Calculations on C6H5FN2 [P-1] with r²SCAN+D3(BJ) yield an enthalpy of formation of -0.20 eV atom⁻¹.

Calculations on C6H9N3S2 [P21] with rVV10 (remark: doubtful: the cell isn't fully relaxed) yield an enthalpy of formation of -0.11 eV atom⁻¹.

Calculations on Pt4CoRhCu8 [P2/m] with MACE-MPA-0 (machine-learned potential) yield an enthalpy of formation of -0.06 eV atom⁻¹.

With RPA@r²SCAN, we obtain for MgInSnBi [P4mm] (remark: doubtful: it includes the strain energy of another functional's geometry) an enthalpy of formation of -0.04 eV atom⁻¹.

With DFT (PBEsol), we obtain for Mg2OS [I-42d] an enthalpy of formation of -1.99 eV atom⁻¹.

Calculations on Co3PdGe4 [C2/m] with SevenNet-0 (machine-learned potential) yield an enthalpy of formation of -0.29 eV atom⁻¹.

With r2SCAN meta-GGA, we obtain for Cr4Fe [I4/m] an enthalpy of formation of 0.34 eV atom⁻¹.

With DFT (PBEsol), we obtain for Cs2CaSnO4 [P-1] (P-1-ordered) an enthalpy of formation of -1.93 eV atom⁻¹.

With r2SCAN meta-GGA, we obtain for GeSc2S4 [C2/m] an enthalpy of formation of -1.57 eV atom⁻¹.

With vdW-DF, we obtain for Ca2AlO4 [I4/mmm] (remark: doubtful: it includes the strain energy of another functional's geometry) an enthalpy of formation of -3.00 eV atom⁻¹.

Calculations on Pb3Cd3SeTe5 [Cm] with DFT (PBEsol) yield an enthalpy of formation of -0.32 eV atom⁻¹.

With DFT-LDA, we obtain for SnSbSe2 [P21/m] (remark: doubtful: it includes the strain energy of another functional's geometry) an enthalpy of formation of -0.22 eV atom⁻¹.

With r2SCAN meta-GGA, we obtain for Ba7In3O2 [Cmmm] an enthalpy of formation of -1.26 eV atom⁻¹.

When Li3AsO4 (Pmn21) is measured, the formation enthalpy is -1702.4 kJ/mol (298.15 K). Calculations on Li3AsO4 [P-43n] with DFT (PBEsol) yield an enthalpy of formation of -1.83 eV atom⁻¹.

Calculations on In3Ga5P6As2 [R3m] with r2SCAN meta-GGA (remark: doubtful: it includes the strain energy of another functional's geometry) yield an enthalpy of formation of -0.41 eV atom⁻¹.

Calculations on In3AlSn4 [Cmmm] with DFT (PBEsol) yield an enthalpy of formation of 0.03 eV atom⁻¹.

With HSE06 hybrid DFT, we obtain for KZnSbBr2Cl4 [C2] an enthalpy of formation of -1.22 eV atom⁻¹.

Calculations on Li5NI2 [Immm] with LAK yield an enthalpy of formation of -0.98 eV atom⁻¹.

With RPA@r²SCAN, we obtain for ScZr2In3 [Cmmm] an enthalpy of formation of -0.41 eV atom⁻¹.

Calculations on TiTaRu2Si4 [P4mm] with LAK (remark: doubtful: it includes the strain energy of another functional's geometry) yield an enthalpy of formation of -0.31 eV atom⁻¹.

With HSE06 hybrid DFT, we obtain for WRe3P6Sb2 [Cm] (remark: doubtful: it includes the strain energy of another functional's geometry) an enthalpy of formation of -0.13 eV atom⁻¹.

With r2SCAN meta-GGA, we obtain for In2TiF6 [C2/m] an enthalpy of formation of -2.90 eV atom⁻¹.

Calculations on NiAl2Cu5 [Pmmm] with DFT (PBEsol) yield an enthalpy of formation of -0.16 eV atom⁻¹.

With DFT (PBEsol), we obtain for Na4Ga3Ge [Pmm2] an enthalpy of formation of 0.00 eV atom⁻¹.